DFT results

formula  space group  functional  crystal density [g/cm³]  E_compound − E_competing phases [meV per atom]  cohesive energy Ec [eV per atom]  D(EF) [per eV per atom]
Ag4Mg8ZnAl3Te16  P1  r2SCAN  4.53  33  3.01  0.39